DFT results

- single H atom trapped in an O vacancy in amorphous InGaZnO4, cooled at 270 K/ps, q = 0, H–Zn = 1.74 Å, H–In = 1.91 Å, nearest O at 2.85 Å from H: r²SCAN (remark: a learned potential made the glass) Bader net charge on hydrogen -0.45 e